crystal  symmetry  functional  remark  result
BaLaAuTe3  Cmcm  r2SCAN+rVV10  -  gap slope with pressure -38.0 meV/GPa; calculated gap slope with log volume 1.48 eV; calculated least direct gap slope with log volume 0.79 eV; hydrostatic bulk modulus 38.8 GPa
Nb2Mn3Ni  R-3m  r²SCAN  -  states at the Fermi level per eV per atom of its element (Nb 4d) 1.30; states at the Fermi level per eV per atom of its element (Mn 3d) 0.70; states at the Fermi level per eV per atom of its element (Ni 3d) 0.78
CaCd5O6  C2/m  r²SCAN  -  electron mass (along b) 0.22 m_e; electron mass (across that direction) 0.21 m_e
Tl3LaTb2Se6  C2/m  r2SCAN+rVV10 shifted to the HSE06 gap  4f levels left out  calculated onset above band gap 0.96 eV; onset of direct absorption at 10 per μm 3.42 eV; direct absorption at 589 nm 0.00 per μm; efficiency of an ideal solar cell 0.5 μm thick by direct absorption 5.3 %
KYGeS3  P21/m  r2SCAN+rVV10  -  volume 26 Å³/atom
C4H9Cl3Sn  P21/m  r2SCAN+rVV10  -  mean Bader charge (Sn) 1.78 e; mean Bader charge (C) -0.09 e; mean Bader charge (H) 0.04 e; mean Bader charge (Cl) -0.59 e
Ba5InGa5  P-6m2  r²SCAN  -  nearest neighbours (Ga–Ga) 2.59 Å; nearest neighbours (Ba–Ga) 3.54 Å; nearest neighbours (Ba–Ba) 3.56 Å; nearest neighbours (Ba–In) 3.58 Å
Mg2PaOsO8  Cmmm  HSE06  -  calculated band gap 1.4 eV